{"compound": "CrB-type VB", "space_group": "Cmcm, no. 63", "system": "at the r2SCAN equilibrium geometry, lattice constants ordered c < a < b", "method": "HSE06 + Boltzmann transport with a constant mean free path", "remark": "the same calculation in r2SCAN missed its lab check", "ordinary low-field Hall coefficient R_H for B ∥ a at 295 K (negative for electrons) [×10⁻¹⁰ m³/C]": -7.04, "295 K ordinary Hall coeff. (low field, B along b, − for electrons, + for holes) [×10⁻¹⁰ m³/C]": -3.92, "ordinary weak-field Hall coefficient at 295 K with the field along the c axis (negative for electron-like carriers) [×10⁻¹⁰ m³/C]": -10.9, "orientationally averaged weak-field ordinary Hall coefficient at 295 K [×10⁻¹⁰ m³/C]": -7.27}
{"compound": "gas-phase dissociative ionization e⁻ + AlMe(NH2)2 → Al(NH2)2⁺ + CH3 + 2 e⁻", "method": "PBE0-D3(BJ)//ωB97X-D3(BJ)", "remark": "not checked against measurements", "thermodynamic energy threshold E_thr at 0 K [eV]": 10.20}